Q: What does r²SCAN+rVV10 give for pyrochlore lutetium pyrogermanate in Fd-3m, No. 227?
A: The formation energy is -2.92 eV/atom.

Task: estimate the r2SCAN result for ZrSn2 in I4/mcm, No. 140.
Answer: formation energy -0.25 eV/atom

Q: What does r2SCAN give for Ni2GaSn2 in P-3m1, No. 164?
A: The formation energy is -0.10 eV/atom.

Task: estimate the MS2 result for Y2Pt5Ga4 in P-3m1, No. 164.
Answer: formation energy -0.91 eV/atom

Task: estimate the r2SCAN result for Mg4Al6S13 in I-43m.
Answer: formation energy -1.35 eV/atom

Q: What does r2SCAN give for TaPt2 in Pnma?
A: The formation energy is -0.77 eV/atom.

Task: estimate the r2SCAN result for Cr3MnFe4Al8Si8 in Cmm2, No. 35.
Answer: formation energy -0.24 eV/atom

Task: estimate the r2SCAN result for anti-CdI2-type disilver fluoride.
Answer: formation energy -0.85 eV/atom
As measured, it has a formation enthalpy of -211 kJ/mol (298.15 K).

Q: What does r2SCAN give for Ba5Sn2O9 in C2/m, No. 12?
A: The formation energy is -2.60 eV/atom.

Q: What does r2SCAN give for TlSr2MoReTcO12 in C2/c, No. 15?
A: The formation energy is -2.22 eV/atom.

Task: estimate the r2SCAN result for NaLaHf2S6 in C2/m.
Answer: formation energy -1.90 eV/atom

Q: What does HSE06 give for LiZn8Al21Te40 in P-4, No. 81?
A: The formation energy is -0.61 eV/atom.

Task: estimate the r2SCAN result for Hf8Cu5Pb2 in I4/mmm.
Answer: formation energy -0.11 eV/atom

Task: estimate the r²SCAN+U result for Cu3Fe4V6O24 in P-1.
Answer: formation energy -1.92 eV/atom

Task: estimate the HSE06 result for Sr5O2(AsO4)2 in P21, No. 4.
Answer: formation energy -2.40 eV/atom

Q: What does r²SCAN+rVV10 give for γ-BiBO?
A: The formation energy is -2.24 eV/atom.